## ordered W0.375Mo0.625N in P-3m1, -3% (0001) biaxial strain
r²SCAN results
remark: doubtful
strain energy E_s: 48.34 meV atom⁻¹

## P-gold(I) bromide, +1.6% (001) biaxial strain
SevenNet-0+D3(BJ) (machine-learned potential) results
strain energy E_s: 1.344 meV atom⁻¹
avg. in-plane stress (+ = tension): 0.458 GPa

## ordered In0.5Ga1.5O3 in Cm, -2.4% (100) biaxial strain
GFN1-xTB (tight binding) results
strain energy E_s: 6.055 meV atom⁻¹
avg. in-plane stress (+ = tension): -3.326 GPa

## CoNiO2 in R-3m, +2.4% biaxial strain in the (11-20) plane
rigid-ion Morse (force field) results
strain energy E_s: 11.39 meV atom⁻¹
avg. in-plane stress (+ = tension): 7.851 GPa